r2SCAN+rVV10 run on orthorhombic WRuIrCo [Pmmm] finished: DOS near E_F (about ±0.2 eV) = 0.434 states/eV per atom, mean Fermi velocity ⟨v_F⟩ = 5.276 10⁵ m/s, direction-averaged ω_p = 5.314 eV, ⟨ρλ⟩ (orientational average) = 11.26 10⁻¹⁶ Ω m²
HSE12s run on cubic TaNb [Fd-3m] finished: DOS near E_F (about ±0.2 eV) = 1.171 states/eV per atom, mean Fermi velocity ⟨v_F⟩ = 6.259 10⁵ m/s